Simulation summary

We ran r2SCAN and HSE06 on Gd4Hf3O12 in P-1 and found that its largest ω_LO among the polar modes is 729 cm^-1.
When Ba4InNbO8 (barium indium niobium oxide) in Cmmm, No. 65 is calculated with r2SCAN, the largest ω_LO among the polar modes is 667 cm^-1.
When CuRuF6 (copper ruthenium fluoride) in P-1, No. 2 is calculated with PBEsol+U, the largest ω_LO among the polar modes is 695 cm^-1.
When ordered ZnSe0.5S0.5 in P-4m2, No. 115 is calculated with r2SCAN, the largest ω_LO among the polar modes is 321 cm^-1.
When ordered W0.5Mo0.5Se2 in P-6m2, No. 187 is calculated with r2SCAN and r2SCAN+rVV10, the largest ω_LO among the polar modes is 355 cm^-1.
We ran r2SCAN on beta-Rb2CO3 in Pnma and found that its largest ω_LO among the polar modes is 1498 cm^-1.
When Sr3Ta2VO9 (strontium tantalum vanadium oxide) in P-3m1, No. 164 is calculated with r2SCAN+U and HSE06, the largest ω_LO among the polar modes is 856 cm^-1.
We ran r2SCAN on TaMnFeGe (tantalum manganese iron germanide) in F-43m, No. 216 and found that its largest ω_LO among the polar modes is 348 cm^-1.
We ran r2SCAN and HSE06 on CuZnPdO4 (copper zinc palladium oxide) in Imma, No. 74 and found that its largest ω_LO among the polar modes is 660 cm^-1.
We ran PBEsol+U on TiVO3 in R-3 and found that its largest ω_LO among the polar modes is 675 cm^-1.
We ran r2SCAN and r2SCAN+rVV10 on GaSiSe3 in P-31m, No. 162 and found that its largest ω_LO among the polar modes is 441 cm^-1.
When BaSe2S in P-421m, No. 113 is calculated with r2SCAN and r2SCAN+rVV10, the largest ω_LO among the polar modes is 365 cm^-1.
We ran r2SCAN+U and HSE06 on MnTiSnO6 in P42nm and found that its largest ω_LO among the polar modes is 792 cm^-1.
We ran r2SCAN on BeCN2 in I-4m2 and found that its largest ω_LO among the polar modes is 2307 cm^-1.
We ran r2SCAN on ordered Sc0.125Al0.875N in Cm, No. 8 and found that its largest ω_LO among the polar modes is 894 cm^-1.
When Li2Rb2GeO4 in P-1, No. 2 is calculated with r2SCAN, the largest ω_LO among the polar modes is 793 cm^-1.
We ran r2SCAN+U and HSE06 on ScHfWO6 (scandium hafnium tungsten oxide) in P42nm, No. 102 and found that its largest ω_LO among the polar modes is 801 cm^-1.
When BeBaSiO4 in Cm, No. 8 is calculated with r2SCAN, the largest ω_LO among the polar modes is 1064 cm^-1.
When LaAl3O6 in C2/c is calculated with r2SCAN, the largest ω_LO among the polar modes is 1017 cm^-1.
We ran r2SCAN on Ca3PN in Pnma, No. 62 and found that its largest ω_LO among the polar modes is 505 cm^-1.
We ran r2SCAN on LaMo2O7F in P2/c and found that its largest ω_LO among the polar modes is 1001 cm^-1.
We ran r2SCAN on Ga2BaB2O7 in Cmcm, No. 63 and found that its largest ω_LO among the polar modes is 1442 cm^-1.
When Cu3TeS3F in R3m, No. 160 is calculated with r2SCAN, the largest ω_LO among the polar modes is 359 cm^-1.
We ran r2SCAN and r2SCAN+rVV10 on Ba2MgHfS5 (barium magnesium hafnium sulfide) in Cmc21, No. 36 and found that its largest ω_LO among the polar modes is 432 cm^-1.